DFT results

the aqueous equilibrium [Co(OH)3(H2O)3] ⇌ [Co(OH)4(H2O)2]⁻ + H⁺ by LC-ωPBE-D3(BJ)/SMD//B3LYP-D4 with no outer waters and a literature proton hydration energy (remark: the same calculation in ωB97M-V/SMD missed its lab check; the method's mean absolute error on like measurements is 4.1 log units) => pKa at 25 °C 13.8
C3H7NO2S(aq) ⇌ H⁺(aq) + C3H6NO2S⁻(aq), ligand, in any protonation state: L-cysteinate by ωB97M-V/SMD//B3LYP-D4 with 12 explicit outer waters (remark: the method's mean absolute error on like measurements is 1.1 log units) => pKa at 25 °C 7.9, standard Gibbs energy of reaction at 25 °C 45.1 kJ/mol
acid ionization reaction C4H6NO4⁻(aq) ⇌ H⁺(aq) + C4H5NO4²⁻(aq), ligand, in any protonation state: L-aspartate by PBE0-D3(BJ)/SMD//B3LYP-D4 with 12 explicit outer waters (remark: the method's mean absolute error on like measurements is 1.6 log units) => pKa at 25 °C 8.4
C4H7NO4(aq) ⇌ H⁺(aq) + C4H6NO4⁻(aq), ligand, in any protonation state: iminodiacetate by DLPNO-CCSD(T)/CBS//B3LYP-D4 plus ωB97M-V/SMD solvation with no outer waters and a literature proton hydration energy (remark: the same calculation in ωB97M-V/SMD missed its lab check; the method's mean absolute error on like measurements is 3.2 log units) => pKa at 25 °C 4.0
aqueous equilibrium C6H21N4³⁺ ⇌ C6H20N4²⁺ + H⁺, ligand, in any protonation state: triethylenetetramine by ωB97M-V/SMD//B3LYP-D4 with no outer waters and a literature proton hydration energy (remark: this method missed its lab check; the method's mean absolute error on like measurements is 3.0 log units) => pKa at 25 °C 2.8, standard Gibbs energy of reaction at 25 °C 15.9 kJ/mol
reaction [SeO3(OH)]⁻(aq) ⇌ [SeO4]²⁻(aq) + H⁺(aq) by r2SCAN-D4/SMD//B3LYP-D4 with no outer waters and a literature proton hydration energy (remark: the same calculation in ωB97M-V/SMD missed its lab check; the method's mean absolute error on like measurements is 4.0 log units) => pKa at 25 °C 6.1
the aqueous equilibrium [Ba(NH3)(H2O)8]²⁺ ⇌ [Ba(NH3)(OH)(H2O)6]⁺ + H2O + H⁺ by LC-ωPBE-D3(BJ)/SMD//B3LYP-D4 with no outer waters and a literature proton hydration energy (remark: the same calculation in ωB97M-V/SMD missed its lab check; the method's mean absolute error on like measurements is 4.1 log units) => pKa at 25 °C 15.8
acid dissociation [Cu(C2H7O7P2)(H2O)4]⁺(aq) ⇌ [Cu(C2H6O7P2)(H2O)3](aq) + H2O + H⁺(aq), ligand, in any protonation state: 1-hydroxyethane-1,1-diphosphonate by LC-ωPBE-D3(BJ)/SMD//B3LYP-D4 with no outer waters and a literature proton hydration energy (remark: the same calculation in ωB97M-V/SMD missed its lab check; the method's mean absolute error on like measurements is 4.1 log units) => pKa at 25 °C -4.1
deprotonation of [Zn(C2H3N3)(H2O)5]²⁺ in water to give [Zn(C2H2N3)(H2O)5]⁺ and H⁺, ligand, in any protonation state: 1,2,4-triazole by ωB97M-V/SMD//B3LYP-D4 with 12 explicit outer waters plus a DLPNO-CCSD(T) correction found without them (remark: the same calculation in ωB97M-V/SMD missed its lab check; the method's mean absolute error on like measurements is 1.9 log units) => pKa at 25 °C 8.4
aqueous equilibrium [Ce(OH)(H2O)7]³⁺ ⇌ [CeO(H2O)6]²⁺ + H2O + H⁺ by PBE0-D3(BJ)/SMD//B3LYP-D4 with no outer waters and a literature proton hydration energy (remark: the same calculation in ωB97M-V/SMD missed its lab check; the method's mean absolute error on like measurements is 4.1 log units) => pKa at 25 °C -4.8
aqueous hydrolysis step [GeF2(OH)3]⁻ + H2O → [GeF2(OH)4]²⁻ + H⁺ by DLPNO-CCSD(T)/CBS//B3LYP-D4 plus ωB97M-V/SMD solvation with no outer waters and a literature proton hydration energy (remark: the same calculation in ωB97M-V/SMD missed its lab check; the method's mean absolute error on like measurements is 4.4 log units) => pKa at 25 °C 22.0
aqueous equilibrium [BaF(H2O)7]⁺ + H2O ⇌ [BaF(OH)(H2O)7] + H⁺ by ωB97M-V/C-PCM//B3LYP-D4 with no outer waters and a literature proton hydration energy (remark: the same calculation in ωB97M-V/SMD missed its lab check) => pKa at 25 °C 18.8